Computed values

compound	symmetry	case	theory	remark	²⁹Si A-tensor principal component of least magnitude [MHz]	intermediate-magnitude principal value of the ²⁹Si hyperfine tensor [MHz]	²⁹Si principal hyperfine coupling constant of largest magnitude [MHz]
Si	-	defect pair of substitutional Ge and a H interstitial defect, charge 0, spin 1/2, about C3v symmetry, nucleus: Si with 4 Si at 2.36 Å, 4.46 Å from the atom with the most spin, mean of 3 alike	HSE06	this charge is never the stable one; probably depends on the cell's size; the isotropic part lacks core polarization	-8.37	-8.49	-9.20
β-Si₃N₄	#176	defect pair of a C-on-N substitution and a C-on-Si substitution, charge +2, spin 1/2, on the N site with 3 Si at a mean 1.73 Å, about Cs symmetry, nucleus: Si with 4 N at 1.71 to 1.80 Å, 4.1 Å from the atom with the most spin, mean of 2 alike	HSE06	the isotropic part lacks core polarization	-9.08	-9.18	-13.0
4H-SiC	-	defect pair of an As-on-Si substitution and a C self-interstitial, 4H polytype, charge 0, spin 1/2, on the hexagonal site of Si, about Cs symmetry, nucleus: Si with 5 C at 1.91 to 2.10 Å, 1.98 Å from the atom with the most spin	HSE06	the isotropic part lacks core polarization	12.8	13.2	14.5
zinc-blende SiGe	F-43m	B on Si's site next to a vacancy of Si, an ordered alloy, charge -1, spin 1, about Cs symmetry, nucleus: Si with 4 Ge at 2.40 to 2.43 Å, 5.74 Å from the atom with the most spin, mean of 2 alike	HSE06	the isotropic part lacks core polarization	-9.80	-10.7	-19.8
alpha-quartz SiO2	P3221	C on Si's site next to Ge on Si's site, charge +1, spin 1/2, about C1 symmetry, nucleus: Si with 4 O at 1.61 Å, 4.12 Å from the atom with the most spin	HSE06	the isotropic part lacks core polarization	-0.36	-0.40	-1.36
sinoite (Si₂N₂O)	-	defect pair of a B-on-Si substitution and a vacant N site, charge -1, spin 1/2, about C1 symmetry, nucleus: Si with 1 O at 1.62 Å and 3 N at 1.73 to 1.74 Å, 2.91 Å from the atom with the most spin	HSE06	this charge is never the stable one; the isotropic part lacks core polarization	-33.6	-33.6	-39.2